Compound  Case  Theory  Remark  Formation energy per metal atom (reference: bulk metal) [eV]  Average binding energy per atom of the supported cluster, free-atom reference (positive = bound) [eV]
3-atom Ti cluster on hydroxylated monoclinic HfO2(-111), with 2.3 terminal OH and 2.3 bridging OH per nm²  lowest form found, including any reaction with the surface  rev-vdW-DF2  the same calculation in r2SCAN+rVV10 missed its lab check; it reacts with the surface, and a lower structure may well be missing  0.79  4.59
cluster of 3 Cu atoms on Si(111) with each top Si atom bonded to one CH3  lowest form found, unreacted with the surface  rev-vdW-DF2  the same calculation in r2SCAN+rVV10 missed its lab check; may include a change of the surface itself; an atom lies within the surface; the lowest form lies wholly beneath the top layer; a much lower form may have been missed; rests on an intact structure that is metastable against reacting with the surface; the flat form may be barely stable, or a saddle; the flat form isn't level  1.76  1.84